Relaxed structures from a DFT study of interstitial B at the C core of the 90° Shockley partial in SiC (F-43m)

They can include metastable forms and reference structures, such as a clean host or a free molecule. Learned potentials proposed many of the starting structures, and made any amorphous part.

The defect in the perfect supercell (BC288Si288, net moment 0.7 μB), relaxed in r2SCAN:
577
Lattice="16.0065 -15.0911 0 16.0065 15.0911 0 0 0 12.3218" pbc="T T T"
C 16.007 -13.207 0
Si 17.783 -12.58 0.002
C 12.45 -10.691 -0.001
Si 19.55 -10.068 0.011
C 8.893 -8.175 0
Si 10.671 -7.547 -0.001
C 10.671 -5.66 -0.001
Si 7.115 -5.032 0.001
Si 23.121 -5.017 0.011
C 7.115 -3.144 0.001
C 12.451 -3.147 0
C 23.121 -3.14 -0.001
C 28.459 -3.144 0.003
Si 3.557 -2.519 0.002
Si 8.895 -2.519 0.002
Si 24.902 -2.511 0.003
C 3.557 -0.632 0.002
C 8.896 -0.631 0.004
C 14.23 -0.632 0.001
C 24.9 -0.629 0.001
C 30.236 -0.63 0.001
Si 0.001 -0.002 0.002
Si 5.335 -0.009 0.005
Si 10.678 -0.012 0.008
Si 16.009 -0.002 -0.001
Si 21.343 0.001 -0.001
Si 26.679 0 0.001
C 5.334 1.878 0.005
C 10.682 1.871 0.015
C 16.01 1.884 0.002
C 21.343 1.886 0
C 26.678 1.885 0.001
Si 7.116 2.482 0.031
Si 12.46 2.507 0.008
Si 17.788 2.514 0.001
Si 23.122 2.515 0
Si 28.457 2.514 0
C 12.466 4.395 0.015
C 17.788 4.401 0.002
C 23.122 4.401 0.001
Si 14.241 5.027 0.009
Si 19.566 5.03 0.002
Si 24.9 5.03 0
C 14.23 6.914 0.005
C 19.565 6.916 0.002
Si 16.01 7.544 0.003
Si 21.343 7.545 0.001
Si 10.701 7.552 0.032
C 10.677 9.435 0.005
C 16.007 9.43 0.002
C 21.343 9.432 0.001
Si 12.457 10.064 0.006
Si 17.786 10.059 0.002
C 17.785 11.945 0.002
Si 14.231 12.575 0.002
C 7.11 4.361 0.056
C 8.929 6.932 0.057
Si 15.116 -12.578 1.541
C 15.117 -10.691 1.539
C 20.448 -10.693 1.543
Si 11.56 -10.062 1.539
Si 16.892 -10.062 1.539
C 11.561 -8.176 1.539
C 16.904 -8.176 1.528
C 22.247 -8.187 1.529
Si 8.003 -7.547 1.54
Si 13.338 -7.547 1.537
Si 18.682 -7.546 1.526
C 8.004 -5.66 1.541
C 13.339 -5.662 1.537
C 18.678 -5.663 1.527
C 24.011 -5.655 1.543
Si 9.782 -5.033 1.541
Si 15.116 -5.032 1.534
Si 20.454 -5.038 1.526
Si 25.793 -5.027 1.547
C 20.456 -3.152 1.529
C 4.447 -3.146 1.542
C 9.783 -3.146 1.542
C 15.118 -3.146 1.537
C 25.79 -3.143 1.542
Si 6.226 -2.519 1.543
Si 11.562 -2.521 1.542
Si 16.895 -2.516 1.535
Si 22.231 -2.511 1.54
Si 27.569 -2.514 1.542
C 0.89 -0.631 1.542
C 6.227 -0.632 1.544
C 11.565 -0.636 1.546
C 16.898 -0.631 1.538
C 22.232 -0.628 1.539
C 27.568 -0.63 1.542
Si 2.667 -0.004 1.543
Si 8.008 -0.011 1.549
Si 13.343 -0.005 1.543
Si 18.675 0 1.538
Si 24.01 0.001 1.541
Si 29.346 -0.001 1.542
C 2.667 1.884 1.542
C 13.345 1.881 1.546
C 18.676 1.886 1.54
C 24.011 1.886 1.541
C 29.346 1.885 1.54
Si 4.444 2.509 1.546
Si 9.786 2.516 1.546
Si 15.123 2.512 1.544
Si 20.454 2.516 1.54
Si 25.789 2.515 1.541
C 9.776 4.404 1.526
C 15.124 4.399 1.547
C 20.454 4.401 1.542
C 25.789 4.401 1.54
Si 11.56 5.025 1.545
Si 16.901 5.029 1.544
Si 22.233 5.03 1.541
C 16.897 6.915 1.544
C 22.232 6.916 1.541
Si 18.676 7.545 1.543
C 13.342 9.43 1.545
C 18.675 9.431 1.542
Si 15.121 10.06 1.544
Si 20.453 10.059 1.542
C 15.119 11.946 1.542
Si 16.897 12.574 1.542
C 8.012 1.872 1.557
Si 6.219 5.015 1.573
C 11.576 6.912 1.557
Si 13.35 7.543 1.55
Si 8.015 7.555 1.571
C 16.006 -13.207 3.081
Si 17.783 -12.579 3.081
C 12.449 -10.691 3.079
C 17.782 -10.691 3.079
Si 14.226 -10.062 3.078
Si 19.557 -10.062 3.079
C 8.893 -8.175 3.081
C 14.23 -8.176 3.075
C 19.563 -8.175 3.066
Si 10.671 -7.547 3.08
Si 16.007 -7.546 3.071
Si 21.338 -7.544 3.066
C 10.672 -5.66 3.081
C 16.007 -5.661 3.072
C 21.342 -5.66 3.067
Si 7.115 -5.032 3.082
Si 12.45 -5.034 3.079
Si 17.783 -5.031 3.069
Si 23.119 -5.023 3.08
C 7.115 -3.146 3.083
C 12.451 -3.148 3.081
C 17.786 -3.146 3.073
C 23.12 -3.141 3.079
C 28.457 -3.146 3.083
Si 3.558 -2.517 3.082
Si 8.895 -2.52 3.084
Si 14.23 -2.519 3.079
Si 19.564 -2.516 3.071
Si 24.9 -2.514 3.082
C 3.558 -0.63 3.082
C 8.896 -0.634 3.088
C 14.231 -0.632 3.081
C 19.565 -0.63 3.075
C 24.9 -0.629 3.081
C 30.235 -0.631 3.082
Si 0 -0.002 3.082
Si 5.336 -0.004 3.083
Si 10.675 -0.004 3.084
Si 16.009 -0.002 3.08
Si 21.342 0.002 3.079
Si 26.679 0 3.082
C 5.338 1.885 3.084
C 10.675 1.884 3.084
C 16.01 1.884 3.083
C 21.343 1.887 3.08
C 26.678 1.885 3.081
Si 7.118 2.509 3.09
Si 12.454 2.511 3.085
Si 17.789 2.514 3.081
Si 23.122 2.515 3.081
Si 28.456 2.514 3.081
C 7.119 4.396 3.091
C 12.452 4.398 3.085
C 17.789 4.401 3.083
C 23.122 4.401 3.081
Si 8.898 5.025 3.076
Si 14.232 5.028 3.085
Si 19.567 5.03 3.083
Si 24.9 5.029 3.081
C 8.898 6.913 3.091
C 14.233 6.914 3.089
C 19.564 6.916 3.083
Si 10.678 7.545 3.09
Si 16.011 7.544 3.086
Si 21.343 7.544 3.082
C 10.673 9.43 3.084
C 16.008 9.43 3.084
C 21.343 9.431 3.082
Si 12.453 10.06 3.084
Si 17.787 10.059 3.083
C 17.786 11.946 3.082
Si 14.23 12.575 3.083
Si 15.116 -12.578 4.621
C 15.114 -10.692 4.618
C 20.451 -10.688 4.618
Si 11.56 -10.062 4.62
Si 16.888 -10.062 4.616
C 11.561 -8.176 4.619
C 16.891 -8.175 4.611
C 22.226 -8.171 4.601
Si 8.004 -7.546 4.622
Si 13.338 -7.548 4.616
Si 18.664 -7.542 4.603
Si 24.004 -7.544 4.613
C 8.004 -5.66 4.622
C 13.34 -5.662 4.618
C 18.671 -5.658 4.608
C 24.007 -5.659 4.617
Si 9.782 -5.032 4.622
Si 15.117 -5.032 4.615
Si 20.445 -5.023 4.604
Si 25.787 -5.029 4.621
C 4.447 -3.144 4.623
C 9.783 -3.144 4.625
C 15.119 -3.147 4.617
C 20.451 -3.14 4.611
C 25.788 -3.145 4.622
Si 6.225 -2.517 4.623
Si 11.562 -2.519 4.622
Si 16.896 -2.516 4.615
Si 22.228 -2.508 4.616
Si 27.567 -2.516 4.622
C 0.89 -0.63 4.622
C 6.226 -0.629 4.624
C 11.563 -0.632 4.623
C 16.898 -0.631 4.618
C 22.231 -0.626 4.619
C 27.567 -0.631 4.622
Si 2.668 -0.002 4.622
Si 8.005 -0.002 4.627
Si 13.342 -0.004 4.621
Si 18.676 0 4.617
Si 24.01 0.001 4.621
Si 29.346 -0.002 4.622
C 2.668 1.886 4.621
C 8.006 1.885 4.631
C 13.343 1.883 4.623
C 18.677 1.885 4.62
C 24.011 1.886 4.621
C 29.345 1.884 4.621
Si 4.444 2.515 4.621
Si 9.786 2.511 4.622
Si 15.122 2.513 4.623
Si 20.455 2.516 4.621
Si 25.789 2.514 4.621
C 9.785 4.398 4.621
C 15.121 4.399 4.624
C 20.455 4.402 4.622
C 25.789 4.4 4.621
Si 6.221 5.035 4.611
Si 11.565 5.027 4.624
Si 16.9 5.029 4.623
Si 22.233 5.03 4.622
C 11.562 6.913 4.631
C 16.896 6.915 4.627
C 22.232 6.916 4.622
Si 13.341 7.544 4.627
Si 18.675 7.545 4.624
C 13.339 9.43 4.625
C 18.675 9.431 4.623
Si 15.118 10.059 4.624
Si 20.454 10.06 4.623
C 15.118 11.945 4.623
Si 16.897 12.574 4.622
Si 19.548 -10.056 6.147
C 19.551 -8.171 6.14
Si 21.319 -7.529 6.119
C 21.333 -5.649 6.14
Si 23.109 -5.019 6.147
C 7.115 4.407 6.149
Si 8.891 5.032 6.148
C 8.887 6.913 6.148
C 16.007 -13.207 6.161
Si 17.784 -12.577 6.16
C 12.449 -10.692 6.16
C 17.778 -10.69 6.155
Si 14.226 -10.063 6.159
C 8.894 -8.175 6.161
C 14.226 -8.177 6.157
Si 10.672 -7.547 6.16
Si 16.001 -7.546 6.152
C 10.672 -5.661 6.161
C 16.006 -5.661 6.155
Si 7.115 -5.031 6.162
Si 12.451 -5.034 6.159
Si 17.782 -5.029 6.151
C 7.115 -3.142 6.164
C 12.452 -3.147 6.16
C 17.785 -3.144 6.155
C 23.118 -3.138 6.155
C 28.455 -3.148 6.163
Si 3.558 -2.516 6.162
Si 8.894 -2.515 6.166
Si 14.23 -2.519 6.159
Si 19.561 -2.511 6.152
Si 24.899 -2.514 6.16
C 3.559 -0.628 6.162
C 8.893 -0.622 6.17
C 14.231 -0.632 6.161
C 19.564 -0.627 6.157
C 24.899 -0.63 6.162
C 30.235 -0.631 6.162
Si 0 -0.002 6.162
Si 5.337 0.001 6.162
Si 10.676 -0.007 6.162
Si 16.01 -0.003 6.16
Si 21.343 0.003 6.16
Si 26.678 -0.002 6.162
C 5.337 1.89 6.163
C 10.677 1.881 6.161
C 16.01 1.884 6.162
C 21.343 1.887 6.161
C 26.678 1.884 6.162
Si 7.112 2.518 6.163
Si 12.458 2.509 6.163
Si 17.789 2.514 6.161
Si 23.122 2.515 6.161
Si 28.456 2.513 6.161
C 12.456 4.397 6.162
C 17.788 4.4 6.163
C 23.122 4.401 6.162
Si 14.235 5.027 6.164
Si 19.567 5.03 6.162
Si 24.9 5.03 6.162
C 14.221 6.913 6.171
C 19.565 6.916 6.163
Si 10.666 7.544 6.164
Si 16.006 7.544 6.167
Si 21.344 7.545 6.163
C 10.667 9.428 6.164
C 16.005 9.43 6.165
C 21.343 9.432 6.163
Si 12.449 10.059 6.163
Si 17.786 10.059 6.163
C 17.785 11.946 6.163
Si 14.228 12.573 6.162
Si 23.978 -7.517 7.637
Si 6.188 5.049 7.64
Si 15.116 -12.579 7.701
C 15.116 -10.692 7.699
C 20.438 -10.683 7.69
Si 11.56 -10.062 7.701
Si 16.89 -10.062 7.696
C 11.561 -8.176 7.7
C 16.889 -8.176 7.692
C 22.205 -8.156 7.652
Si 8.004 -7.546 7.702
Si 13.338 -7.548 7.698
Si 18.66 -7.544 7.68
C 8.004 -5.659 7.702
C 13.34 -5.662 7.699
C 18.672 -5.659 7.691
C 23.997 -5.648 7.69
Si 9.783 -5.032 7.702
Si 15.117 -5.032 7.696
Si 20.445 -5.018 7.679
Si 25.782 -5.033 7.699
C 4.448 -3.142 7.703
C 9.783 -3.144 7.703
C 15.119 -3.146 7.699
C 20.451 -3.138 7.692
C 25.787 -3.149 7.703
Si 6.226 -2.514 7.704
Si 11.563 -2.52 7.701
Si 16.896 -2.516 7.697
Si 22.229 -2.51 7.697
Si 27.566 -2.518 7.702
C 0.891 -0.63 7.702
C 6.227 -0.621 7.705
C 11.564 -0.634 7.702
C 16.898 -0.631 7.7
C 22.232 -0.627 7.7
C 27.567 -0.633 7.702
Si 2.669 0 7.702
Si 8.003 0.006 7.71
Si 13.343 -0.005 7.702
Si 18.676 0 7.699
Si 24.01 0.001 7.701
Si 29.345 -0.003 7.702
C 2.671 1.888 7.702
C 8.003 1.914 7.718
C 13.344 1.882 7.703
C 18.677 1.886 7.702
C 24.011 1.886 7.702
C 29.345 1.883 7.702
Si 4.446 2.521 7.697
Si 9.796 2.496 7.7
Si 15.123 2.512 7.702
Si 20.454 2.515 7.702
Si 25.789 2.515 7.702
C 9.8 4.388 7.684
C 15.123 4.399 7.703
C 20.455 4.401 7.702
C 25.789 4.4 7.702
Si 11.582 5.022 7.699
Si 16.901 5.029 7.703
Si 22.233 5.03 7.702
C 11.533 6.907 7.719
C 16.896 6.915 7.705
C 22.233 6.917 7.702
Si 13.332 7.543 7.712
Si 18.676 7.545 7.704
C 13.332 9.426 7.705
C 18.675 9.432 7.703
Si 15.116 10.058 7.704
Si 20.454 10.061 7.703
C 15.116 11.944 7.703
Si 16.896 12.574 7.703
C 16.006 -13.208 9.241
Si 17.782 -12.579 9.24
C 12.45 -10.692 9.241
C 17.784 -10.691 9.239
Si 14.227 -10.063 9.24
Si 19.554 -10.058 9.227
C 8.893 -8.175 9.242
C 14.229 -8.177 9.239
C 19.551 -8.177 9.22
Si 10.672 -7.547 9.241
Si 16.005 -7.546 9.236
Si 21.301 -7.518 9.179
C 10.672 -5.661 9.241
C 16.007 -5.661 9.236
C 21.339 -5.648 9.22
Si 7.115 -5.031 9.242
Si 12.451 -5.033 9.239
Si 17.783 -5.03 9.233
Si 23.114 -5.021 9.227
C 28.449 -3.155 9.244
C 7.115 -3.143 9.243
C 12.451 -3.147 9.241
C 17.786 -3.146 9.237
C 23.12 -3.143 9.239
Si 3.561 -2.513 9.243
Si 8.894 -2.517 9.243
Si 14.23 -2.518 9.239
Si 19.563 -2.514 9.236
Si 24.899 -2.514 9.241
C 3.564 -0.62 9.243
C 8.895 -0.626 9.245
C 14.231 -0.632 9.242
C 19.565 -0.63 9.24
C 24.9 -0.63 9.242
C 30.233 -0.634 9.242
Si 5.344 0.007 9.244
Si 10.678 -0.01 9.243
Si 16.009 -0.002 9.241
Si 21.343 0.001 9.24
Si 26.679 -0.001 9.242
C 5.351 1.916 9.247
C 10.679 1.877 9.243
C 16.01 1.884 9.243
C 21.343 1.886 9.242
C 26.678 1.885 9.242
Si 12.46 2.507 9.245
Si 17.788 2.514 9.242
Si 23.122 2.515 9.242
Si 28.456 2.513 9.241
C 12.46 4.397 9.244
C 17.788 4.4 9.243
C 23.122 4.401 9.242
C 7.105 4.513 9.225
Si 14.24 5.027 9.244
Si 19.567 5.03 9.243
Si 24.9 5.029 9.242
C 8.781 6.887 9.225
C 14.226 6.913 9.246
C 19.565 6.916 9.243
Si 16.009 7.544 9.245
Si 21.343 7.545 9.242
C 10.647 9.407 9.247
C 16.006 9.431 9.244
C 21.343 9.432 9.243
Si 12.444 10.048 9.245
Si 17.787 10.061 9.243
C 17.788 11.949 9.243
Si 14.226 12.57 9.243
Si 16.006 15.087 9.242
Si 7.131 2.532 9.266
Si 9.029 4.928 9.266
Si 10.658 7.524 9.267
B 7.501 6.016 9.906
C 22.272 -8.205 10.672
Si 15.117 -12.578 10.781
C 15.117 -10.691 10.78
C 20.43 -10.702 10.784
Si 11.56 -10.062 10.781
Si 16.892 -10.062 10.779
C 11.561 -8.176 10.781
C 16.9 -8.176 10.776
Si 8.004 -7.546 10.782
Si 13.338 -7.547 10.779
Si 18.674 -7.545 10.768
C 8.004 -5.66 10.782
C 13.34 -5.661 10.779
C 18.677 -5.662 10.772
C 24.013 -5.633 10.783
Si 9.782 -5.032 10.781
Si 15.117 -5.032 10.777
Si 20.451 -5.031 10.768
Si 25.801 -5.017 10.789
C 4.448 -3.143 10.783
C 9.783 -3.145 10.782
C 15.119 -3.146 10.779
C 20.455 -3.148 10.776
C 25.79 -3.141 10.783
Si 6.226 -2.516 10.783
Si 11.562 -2.52 10.782
Si 16.896 -2.516 10.777
Si 22.23 -2.512 10.779
Si 27.57 -2.514 10.785
C 0.889 -0.631 10.783
C 6.228 -0.626 10.784
C 11.564 -0.634 10.784
C 16.898 -0.631 10.78
C 22.232 -0.629 10.781
C 27.568 -0.63 10.782
Si 2.667 -0.005 10.784
Si 8.007 -0.005 10.788
Si 13.342 -0.005 10.783
Si 18.675 0 10.78
Si 24.011 0.001 10.782
Si 29.346 -0.001 10.783
C 2.665 1.882 10.782
C 8.013 1.896 10.797
C 13.344 1.883 10.786
C 18.676 1.885 10.782
C 24.011 1.886 10.782
C 29.346 1.885 10.782
Si 4.437 2.497 10.79
Si 9.81 2.483 10.799
Si 15.123 2.513 10.784
Si 20.454 2.515 10.782
Si 25.789 2.514 10.782
C 9.838 4.361 10.807
C 15.122 4.399 10.786
C 20.454 4.401 10.783
C 25.789 4.4 10.782
Si 11.599 5.013 10.8
Si 16.901 5.029 10.784
Si 22.233 5.03 10.782
C 11.553 6.903 10.797
C 16.897 6.916 10.784
C 22.232 6.916 10.783
Si 13.344 7.543 10.787
Si 18.676 7.545 10.783
C 13.336 9.427 10.785
C 18.675 9.432 10.783
Si 15.118 10.059 10.784
Si 20.454 10.06 10.783
C 15.117 11.944 10.783
Si 16.896 12.573 10.783
Si 24.083 -7.469 10.912
Si 6.179 4.933 10.907
C 17.781 -10.692 12.321
Si 14.227 -10.062 12.32
C 14.23 -8.176 12.318
C 19.59 -8.183 12.296
Si 21.37 -7.564 12.312
Si 16.007 -7.547 12.315
C 16.008 -5.661 12.316
C 21.358 -5.681 12.296
Si 12.45 -5.033 12.32
Si 17.785 -5.031 12.313
C 17.786 -3.146 12.316
Si 14.229 -2.518 12.32
Si 19.564 -2.517 12.315
C 19.565 -0.631 12.319
Si 8.873 5.044 12.283
